Computed values

Ta$_2$GeTe in Imm2 was studied in PET-OMat-S (machine-learned potential), where its bulk modulus equals 141 GPa.
intermetallic SrTl in P4/mmm (+2.4% biaxial strain in the (001) plane) was studied in DFT-PBEsol, where its density of states within about 0.4 eV of the Fermi level equals 0.583 states/eV per atom.
A S-for-Te substitution (STe) (3-fold site) in SnGe$_2$SeTe$_2$ in P3m1 (site fraction 1/8) was studied in HSE06@PBE, where its computed widest gap near the Fermi level equals 0.556 eV and its computed gap between filled and empty levels equals 0.556 eV.
intermetallic Zr$_2$VRe$_3$ in P6$_3$/mmc was studied in SevenNet-l3i5 (machine-learned potential), where its volume equals 17 Å³/atom.
In the lab, TiO2 (rutile, P42/mnm) shows a mean surface energy of 2.2 J/m² (surface enthalpy). Within PET-MAD-S 1.6 (machine-learned potential), the (001) face of titania (TiO$_2$) in Pnma (18.1 Å thick film) is found to have a surface energy of 0.8 J/m2.
Within DFT-r2SCAN, ilmenite-type zinc metagermanate is found to have a computed widest gap near the Fermi level of 3.197 eV and a computed gap between filled and empty levels of 3.197 eV.
Within DFT-PBEsol, Ba4CdSnAs4 in Cm (remark: doubtful: the cell and its end members may not have kept one structure) is found to have an energy of mixing from Ba2CdAs2 and Ba2SnAs2 in the Cmc21 structure of 42.92 meV/atom.
Within PBE+D3(BJ), a free-standing 2D crystal of pentascandium octachloride (Sc$_5$Cl$_8$) in C2/m (layer count 1) (remark: doubtful) is found to have a density of states within about 0.2 eV of the Fermi level of 0.424 states/eV per atom.